Calculated properties

α-germanium, F–Al complex (Fᵢ–Al(Ge)), at the measured lattice, charge -2, atom: Ge with 3 Ge at 2.41 to 2.47 Å, 1 Al at 2.45 Å and 1 F at 2.81 Å, 2.4 Å from the defect
functional: r2SCAN ΔSCF
remark: such values missed their lab check; one k-point can split like atoms by about 0.3 eV
Ge 2p core-electron binding energy shift (ΔCEBE) relative to the pristine lattice: -0.99 eV
initial-state term of ΔE_B(Ge 2p) (defective minus perfect crystal): -0.97 eV
core-hole screening component of the germanium 2p XPS chemical shift vs. the defect-free crystal: -0.02 eV